DFT results

rhombohedral bismuth telluride, silicon in an interstitial position (Si<sub>i</sub>) by HSE06 -> nearest-neighbor Si-Te distance (charge state +4) 2.51 Å, nearest-neighbor Si-Te distance (charge state +2) 2.55 Å